LaBiTe in Pnma, (100) surface, 16.0 Å film | DFT (r2SCAN) | average nearest-neighbor distance: 3.267 Å | geometric slab thickness excluding atomic radii: 14.68 Å | shortest interatomic distance: 3.047 Å
La2OS2 in Cmc2_1, #36, (010) surface, film 22.9 angstroms in thickness | hybrid DFT (HSE06) | average nearest-neighbor distance: 2.570 Å | geometric slab thickness excluding atomic radii: 21.50 Å | shortest interatomic distance: 2.229 Å
YPd5Al2 in I4/mmm, #139, (100) surface, film 8.2 angstroms in thickness | DFT (r2SCAN) | average nearest-neighbor distance: 2.589 Å | geometric slab thickness excluding atomic radii: 6.405 Å | shortest interatomic distance: 2.477 Å
Y3RhIn2Al3 in P-62m, #189, (10-10) surface, film 12.3 angstroms in thickness | DFT (r2SCAN) | average nearest-neighbor distance: 2.778 Å | geometric slab thickness excluding atomic radii: 10.87 Å | shortest interatomic distance: 2.671 Å
In2S in P31m, #157, (10-10) surface, film 11.4 angstroms in thickness | DFT (r2SCAN) | average nearest-neighbor distance: 2.639 Å | geometric slab thickness excluding atomic radii: 9.841 Å | shortest interatomic distance: 2.547 Å
KLiS in P6_3/mmc, #194, (11-20) surface, film 6.2 angstroms in thickness | hybrid DFT (HSE06) | average nearest-neighbor distance: 2.526 Å | geometric slab thickness excluding atomic radii: 4.464 Å | shortest interatomic distance: 2.206 Å
KCd2F5 in Immm, #71, (100) surface, film 7.0 angstroms in thickness | hybrid DFT (HSE06) | average nearest-neighbor distance: 2.228 Å | geometric slab thickness excluding atomic radii: 5.970 Å | shortest interatomic distance: 2.134 Å
ordered HgSe0.2Te0.8 in Cm, #8, (010) surface, film 9.1 angstroms in thickness | DFT (r2SCAN) (remark: doubtful: the cells may differ in a second way, such as a distortion that only some of them made, so their differences needn't come from the stated change) | average nearest-neighbor distance: 2.723 Å | geometric slab thickness excluding atomic radii: 7.596 Å
hcp Ba in P63/mmc, (0001) surface, 3.6 Å film | DFT (r2SCAN) | average nearest-neighbor distance: 4.510 Å | geometric slab thickness excluding atomic radii: 0.000 Å | shortest interatomic distance: 4.510 Å
MoPt3Pd3 in P6_3/m, #176, (0001) surface, film 9.0 angstroms in thickness | DFT (r2SCAN) | average nearest-neighbor distance: 2.686 Å | geometric slab thickness excluding atomic radii: 6.911 Å | shortest interatomic distance: 2.595 Å
Ti2Si in P6_3/mmc, #194, (10-10) surface, film 15.2 angstroms in thickness | DFT (r2SCAN) | average nearest-neighbor distance: 2.573 Å | geometric slab thickness excluding atomic radii: 14.10 Å | shortest interatomic distance: 2.504 Å
ScAu8Ag2, (100) film, ~14 Å thick, indexed on the ordered crystal's axes, outermost Ag replaced by Cu | DFT (PBEsol) | average nearest-neighbor distance: 2.732 Å | z_max − z_min of the atomic positions: 12.51 Å | dNN between a substituted site and the rest of the film: 2.519 Å
Ca3Mg2Ga4 in C2/m, #12, (010) surface, film 9.0 angstroms in thickness | DFT (PBEsol) | average nearest-neighbor distance: 2.807 Å | geometric slab thickness excluding atomic radii: 7.130 Å | shortest interatomic distance: 2.554 Å
IrGaGe2 in Cmcm, #63, (110) surface, film 7.1 angstroms in thickness | DFT (r2SCAN) | average nearest-neighbor distance: 2.456 Å | geometric slab thickness excluding atomic radii: 6.004 Å | shortest interatomic distance: 2.410 Å
MgNiIn in Pnma, #62, (100) surface, film 8.5 angstroms in thickness | DFT (r2SCAN) | average nearest-neighbor distance: 2.544 Å | geometric slab thickness excluding atomic radii: 6.896 Å | shortest interatomic distance: 2.461 Å
In8Al, (100) film, about 10 Å thick, with gallium in place of the outermost indium | DFT (PBEsol) | average nearest-neighbor distance: 3.016 Å | z_max − z_min of the atomic positions: 7.717 Å | dNN between a substituted site and the rest of the film: 2.935 Å
CoNi2Cu in I4/mmm, #139, (100) surface, film 5.2 angstroms in thickness | DFT (PBEsol) | average nearest-neighbor distance: 2.428 Å | geometric slab thickness excluding atomic radii: 3.546 Å | shortest interatomic distance: 2.397 Å
Rb2MgCl2I2 in I4/mmm, #139, (100) surface, film 10.2 angstroms in thickness | hybrid DFT (HSE06) | average nearest-neighbor distance: 2.859 Å | geometric slab thickness excluding atomic radii: 8.258 Å | shortest interatomic distance: 2.459 Å
LiRhSe2 in P-3m1, (10-10) surface, 13.0 Å film | DFT (r2SCAN) | average nearest-neighbor distance: 2.517 Å | geometric slab thickness excluding atomic radii: 11.74 Å | shortest interatomic distance: 2.390 Å
Ti3Pd3Ge2Si, (10-10) film, ~11 Å thick, indexed on the ordered crystal's axes, outermost Ge replaced by Pt | DFT (PBEsol) | average nearest-neighbor distance: 2.500 Å | z_max − z_min of the atomic positions: 9.753 Å | dNN between a substituted site and the rest of the film: 2.496 Å
Sc3Ir2Zn in P4/mmm, #123, (101) surface, film 9.1 angstroms in thickness | DFT (r2SCAN) | average nearest-neighbor distance: 2.691 Å | geometric slab thickness excluding atomic radii: 7.836 Å | shortest interatomic distance: 2.550 Å
HfS2 in R-3m, #166, sheet, 2-layer | HSE06+D3 | average nearest-neighbor distance: 2.534 Å | z_max − z_min of the atomic positions: 9.072 Å | average layer-to-layer distance: 6.204 Å
RhNiCu2 in I-4m2, #119, (100) surface, film 5.5 angstroms in thickness | DFT (PBEsol) | average nearest-neighbor distance: 2.483 Å | geometric slab thickness excluding atomic radii: 3.633 Å | shortest interatomic distance: 2.448 Å
CaLa2Ir, (11-20) film, ~8 Å thick, indexed on the ordered crystal's axes, outermost Ca replaced by Sr | DFT (PBEsol) | average nearest-neighbor distance: 3.038 Å | z_max − z_min of the atomic positions: 6.253 Å | dNN between a substituted site and the rest of the film: 4.019 Å
Sc3In2Te6 in C2/m, #12, (110) surface, film 5.9 angstroms in thickness | DFT (r2SCAN) | average nearest-neighbor distance: 2.863 Å | geometric slab thickness excluding atomic radii: 5.216 Å | shortest interatomic distance: 2.798 Å
Ni5Si in Cmmm, #65, (010) surface, film 20.4 angstroms in thickness | DFT (PBEsol) | average nearest-neighbor distance: 2.403 Å | geometric slab thickness excluding atomic radii: 18.57 Å | shortest interatomic distance: 2.365 Å
CaLa4Te5 in I4/mmm, #139, (110) surface, film 12.7 angstroms in thickness | DFT (r2SCAN) | average nearest-neighbor distance: 3.179 Å | geometric slab thickness excluding atomic radii: 10.41 Å | shortest interatomic distance: 3.081 Å
Mg4Au3As in R-3m, (10-10) surface, 4.0 Å film | DFT (PBEsol) | average nearest-neighbor distance: 2.699 Å | geometric slab thickness excluding atomic radii: 3.748 Å | shortest interatomic distance: 2.594 Å
BaMgS2 in Pnma, #62, (100) surface, film 10.7 angstroms in thickness | hybrid DFT (HSE06) | average nearest-neighbor distance: 2.559 Å | geometric slab thickness excluding atomic radii: 12.14 Å | shortest interatomic distance: 2.319 Å
ZrNiCuSi2 in I-4m2, #119, (100) surface, film 5.6 angstroms in thickness | DFT (r2SCAN) | average nearest-neighbor distance: 2.371 Å | geometric slab thickness excluding atomic radii: 4.143 Å | shortest interatomic distance: 2.227 Å
Sn5GeSe6 in C2/m, #12, (010) surface, film 12.5 angstroms in thickness | DFT (r2SCAN) | average nearest-neighbor distance: 2.734 Å | geometric slab thickness excluding atomic radii: 10.91 Å | shortest interatomic distance: 2.576 Å
FeCoPtNi in I-4m2, #119, (100) surface, film 5.5 angstroms in thickness | DFT (r2SCAN) | average nearest-neighbor distance: 2.507 Å | geometric slab thickness excluding atomic radii: 3.711 Å | shortest interatomic distance: 2.471 Å